Calculated properties

4H-SiC (P6<sub>3</sub>mc), O–Be complex (O<sub>i</sub>–Be<sub>Si</sub>), 4H, Si(k) site, q = -1, S = 1/2, approx. Cs symmetry; DD-PBE0 on HSE06 geometries; spin population summed over all Be atoms: 0.01 electrons; spin population summed over all C atoms: 0.83 electrons; spin population summed over all O atoms: 0.09 electrons; spin population summed over all Si atoms: 0.08 electrons
diamond (C), vacancy–Be complex (Vac<sub>C</sub>–Be<sub>C</sub>), spin-1/2 center with charge +1, near-Cs symmetry; HSE (remark: may not be the lowest state of this charge); spin population summed over all Be atoms: 0.13 electrons; spin population summed over all C atoms: 0.87 electrons